DFT results

formula	symmetry	case	method	remark	result
Ba2VO4	Fmmm	-	DFT (PBEsol)	-	total magnetic moment per atom 0.11 μB/atom
TaIr₇	Fm3̄m	neutral Ta-on-Ir antisite defect (next to 10 Ir and 2 Ta), supercell size: 32 atoms, chemical potential limit: Ir-rich	PET-OMAD-S (machine-learned potential)	-	formation energy 1.87 eV
InSb3SeSTe4	Pm	-	HSE06+D3	-	computed band gap 0.65 eV
BaLaNO	Pmc2₁	-	DFT (PBEsol)	-	heat of formation -1.91 eV/atom
HfZr₂Co	Cmc2₁	-	OFR2	doubtful: it includes the strain energy of another functional's geometry	heat of formation -0.21 eV/atom
2Ha-tantalum diselenide	-	As incorporated on the Ta sublattice, 1-in-8 replacement	SCAN+rVV10	-	DOS within ~0.4 eV of EF 0.543 states/eV per atom
InAl₆Sb₇	R3m	-	MS-B86bl	doubtful: it includes the strain energy of another functional's geometry	heat of formation -0.16 eV/atom
Pd₅Au₂Zn₂(010) surface	C2/m	7.9 Å thin film	DFT (r2SCAN)	-	computed band gap 0.00 eV
ScRhGaAl4	P4/mmm	neutral Al vacancy, 28-atom cell	r2SCAN+SOC	-	DOS within ~0.4 eV of EF 0.334 states/eV per atom
WMo4S5Se5	Cm	-	r2SCAN+D3(BJ)	-	atomic volume 19.2 A^3/atom
Y₈GeAs₄S₃	R3̄m	neutral vacancy on the As sublattice (site 1 of 2), 32-atom simulation cell, with respect to the elemental phases	PET-OMat-S (machine-learned potential)	-	formation energy 3.55 eV
Hf₂Rh₆C	Fm3̄m	-	DFT (LDA)	-	DOS within ~0.4 eV of EF 0.533 states/eV per atom
Rh₂PtIn	I4/mmm	Cd incorporated on the In sublattice, 1-in-8 replacement	DFT (PBEsol)	-	DOS within ~0.4 eV of EF 1.091 states/eV per atom
BaHfSe₃	P1̄	-	SCAN+rVV10	-	computed minimum vertical band gap 0.463 eV
Ni₆ZnGa₈	R3̄	-	DFT (PBEsol)	-	heat of formation -0.43 eV/atom
Mg₄Pt₂GaSi(112̄0) surface	P6̄m2	8.6 Å thin film	DFT (r2SCAN)	-	avg. NN distance rNN 2.598 Å; vertical distance between the film's topmost and bottommost nuclei 6.893 Å; minimum interatomic distance 2.323 Å
Nb₂SSe₃	P6̄m2	neutral vacancy on the Se sublattice (site 3 of 3), 36-atom simulation cell	TPSS	-	DOS within ~0.4 eV of EF 0.719 states/eV per atom
hexagonal perovskite Ba₅Ta₄O₁₅	-	Si incorporated on the O sublattice (site 3 of 3), 1-in-15 replacement	r2SCAN+rVV10	doubtful: the moment doesn't fit the electron count, so bands are partly filled on this k-mesh	net spin magnetisation per cell 1.5 μ_B; highest spin moment of any atom 0.474 μ_B
CaScAu₄	P4/mmm	Li incorporated on the Au sublattice (next to 5 Au, 4 Ca and 1 Sc), 1-in-16 replacement	DFT (r2SCAN)	-	lattice parameter along the a axis 3.609 Å; cell length c 9.051 Å; average nearest-neighbor distance at the 10-coordinate dopant site 2.973 Å; per-atom volume change ΔV/V0 -0.177 %
V₂Rh₃	Immm	-	PET-MAD-S 1.6 (machine-learned potential)	-	atomic volume 13.7 A^3/atom
Mn2AsSb	P-6m2	-	DFT (LDA)	-	total magnetic moment per atom 1.56 μB/atom
lanthanum fluorosulfide (LaSF)	P6̄m2	(112̄0) surface, 12.3 Å thin film	hybrid DFT (HSE06)	-	ionisation energy 5.75 eV
Y₅AgCu₂	I4/mcm	neutral vacancy on the Y sublattice (12-fold site), 32-atom simulation cell, with respect to the elemental phases	r2SCAN+SOC	doubtful: it includes the strain energy of another functional's geometry	formation energy 1.88 eV
Pd₈CuIn₂	C2/m	-	DFT (PBEsol)	-	θD from elastic constants 286.6 K